Simulation summary

zinc-blende InP, S-Mg pair (S_P–Mg_In), charge 0, atom: P with 1 Mg at 2.50 Å and 3 In at 2.53 to 2.55 Å, 2.5 Å from the defect by r2SCAN ΔSCF (remark: such values missed their lab check, which had only other elements; one k-point can split like atoms by about 0.3 eV) → P 2p core-level binding energy shift from the defect-free crystal -0.36 eV, initial-state term of ΔEB(P 2p) (defective minus perfect crystal) -0.45 eV, final-state contribution to the P 2p core-level shift relative to the perfect crystal 0.09 eV
zinc-blende GaP, In-for-Ga substitution, charge 0, atom: P with 3 Ga at 2.35 Å and 1 In at 2.50 Å, 2.5 Å from the defect by r2SCAN ΔSCF (remark: such values missed their lab check, which had only other elements; one k-point can split like atoms by about 0.3 eV) → P 2p core-level binding energy shift from the defect-free crystal -0.11 eV, initial-state term of ΔEB(P 2p) (defective minus perfect crystal) -0.10 eV, final-state contribution to the P 2p core-level shift relative to the perfect crystal -0.01 eV